DFT results

1. orthorhombic Co2Al (100) in #65, 4.0 Å thick film: DFT-PBEsol net spin moment 0.79 μB/atom
2. tetragonal CoPt2Cu (100) in #139, 5.7 Å thick film: vdW-DF-C09 net spin moment 0.68 μB/atom
3. hexagonal YMn6Ge6 (10-11) in #191, 11.6 Å thick film: DFT (LDA) net spin moment 1.14 μB/atom
4. tetragonal Ir3Co4 (101) in #139, 7.9 Å thick film: DFT (r2SCAN) net spin moment 1.40 μB/atom